- CuAu-ordered copper aluminum disulfide: HSE06 calculated bandgap energy 2.8 eV [experimental value: CuAlS2 (chalcopyrite, I-42d): band gap = 3.49 eV (300 K, direct, electroreflectance)]
- monoclinic Cd3Zn2SeS4 (Cm): HSE06 calculated bandgap energy 2.3 eV
- orthorhombic AuKS (Cmcm): HSE06 calculated bandgap energy 2.9 eV
- CsAgS (P4/nmm): r2SCAN0 calculated bandgap energy 2.9 eV
- Sr2Ca4TeSe5 (C2), +3.38% shear strain between [100] and [010]: HSE06 calculated bandgap energy 2.8 eV
- GaAl4As5 (I-4m2): HSEsol calculated bandgap energy 2.0 eV
- Ba3Ta2O8 (R-3m): PBEsol calculated bandgap energy 4.5 eV
- D022 Ni3V (I4/mmm), +1.6% uniaxial deformation along [001], cell otherwise fixed: WC calculated bandgap energy 0.0 eV